Computed values

Formula & Space group & Case & Theory & Remark & Magnesium-25 hyperfine interaction along the principal axis of weakest coupling [MHz] & ²⁵Mg principal hyperfine coupling constant of intermediate magnitude [MHz] & Magnesium-25 hyperfine interaction along the principal axis of strongest coupling [MHz] \\
\hline
carbon (C) & Fd-3m & nearest-neighbor Sn_C–Mg_C pair, charge +1, spin 1/2, about Cs symmetry, nucleus: Mg with 9 C at 1.83 to 2.07 Å and 1 Sn at 2.26 Å, part of the defect, 3.71 Å from the atom with the most spin & HSE06 & the isotropic part lacks core polarization & -0.87 & 2.98 & 3.20 \\